- trigonal Zr2CCl2 in P-3m1, No. 164: DFT (r2SCAN) net magnetic moment μ 0.0 μ_B/atom